Computed values

[AM05] GaAlS₃ in No. 12, (001) face, 20.3 Å slab: ionization energy = 6.25 eV
[DFT (PBE)] KNaTe in No. 62, (001) face, 4.7 Å slab: electron affinity = 1.33 eV
[r2SCAN meta-GGA] RuNiCu in No. 107, (110) face, 3.7 Å slab: work function = 4.86 eV
[DFT (PBE)] MgZn₅O₆ in No. 8, V_Zn⁰ (site 4 of 5), 24 atoms per supercell, pure elements as reference: formation energy = 5.31 eV